δ-TiH2(110), 7.7 Å film | PBEsol | work function: 3.2 eV
Ta3Se5S, two-dimensional (2D) nanosheet | revPBE (remark: doubtful) | work function: 4.6 eV
Cu3Pt in Pm-3m, (111) surface, 4.3 Å film | RPBE | work function: 4.9 eV
9R Li(11-20), 4.6 Å film | vdW-DF-cx | work function: 2.3 eV; vs experiment: Li (bcc, Im-3m): work function = 2.93 eV (298 K)
CoB in Pnma, (100) surface, 10.2 Å film | PBEsol | work function: 4.4 eV
Al2Hf4CN(11-20) in P-3m1, 6.4 Å film | PBEsol | work function: 3.3 eV
Ta3Nb in Cmmm, (010) surface, 7.1 Å film | PBE | work function: 4.7 eV
AlB2 in P6/mmm, (11-20) surface, 4.5 Å film | PBEsol | work function: 5.0 eV
NbC, (001)-oriented film, about 11 Å thick, with Ti for the outermost Nb | PBE | work function: 3.9 eV
FeMn(110) in P4/mmm, 10.3 Å film | PBEsol (remark: doubtful) | work function: 4.9 eV
Os2Zr(10-10) in P63/mmc, 9.0 Å film | r2SCAN | work function: 4.0 eV
Bi2Ca(001) in Cmcm, 9.0 Å film | revPBE+D3(BJ) | work function: 3.4 eV